Formula, Space group, Theory, ΔEf [eV per atom], lab value
rocksalt YS, Fm-3m, r2SCAN+rVV10, -2.31, -
AuLaO3, Pbcm, HSE06 hybrid DFT, -1.91, -
NbHfP, Pnma, r2SCAN meta-GGA, -1.13, -
Ga2GeSe, P-4m2, r2SCAN+rVV10, -0.32, -
In2Te, P-3m1, r2SCAN+rVV10, -0.27, In2Te (phase not stated): formation enthalpy = -19 kcal/mol (298 K)
FeSrSbO5, P-1, r2SCAN+U, -2.19, -
Ni6O7, P-1, r2SCAN+U, -1.10, -
Sn2Ga2Ca3GeO12, I4_1/acd, HSE06 hybrid DFT, -2.30, -
Hg12Mg, Im-3, DFT (PBEsol), -0.05, -
MoSi2O6, C2/c, r2SCAN+U, -2.68, -
Li2CeAs2, P-3m1, r2SCAN meta-GGA, -1.15, -
two-layer pseudowollastonite (CaSiO3), C2/c, HSE06 hybrid DFT, -3.12, "formation enthalpy = -1631 kJ/mol (α-wollastonite, 298 K, α denotes the high-temperature form)"